Simulation summary

formula  symmetry  system  theory  result
Sn2PbCaO6  P4/mmm, #123  -  PBEsol  effective mass of electrons 0.24 m₀
IrRu2MoO8  Cmm2, #35  -  PBE  average DOS within approximately ±0.4 eV of the Fermi level 0.466 states/eV per atom
Mo3VZr2  P6_3/mmc, #194  -  PBE  volume per atom 17.9 Å³ per atom
Li2CdSiO4  C2/m  +2.4% biaxial strain in the (001) plane, other dimensions held  PBEsol  harmonic mean of the directional hole effective masses 1.311 m₀; E(ε) − E(0) 7.721 meV/atom; average in-plane normal stress (+ tensile, − compressive) 5.437 GPa